First-principles data

| Formula | System | Functional | (+1/−1) CTL above the VBM [eV] | (+1/−1) CTL below the CBM [eV] |
|---|---|---|---|---|
| alpha-AgI<sub>3</sub>O<sub>8</sub> | Cl<sub>O</sub>, 4c (0.08, 0.25, 0.41) | r2SCAN with HSE06 band edges | 1.94 | 1.79 |